Calculated properties

A free-standing (100) slab, 1.68 nm thick, of PtSi (platinum silicide) in Pnma (24 atomic layers thick, Si surface and Pt subsurface layers on each side, 0.96 Å apart before relaxation) was studied in PBEsol + non-self-consistent spin-orbit coupling on rescaled r2SCAN geometries, where its N(E_F) equals 0.266 states/(eV atom).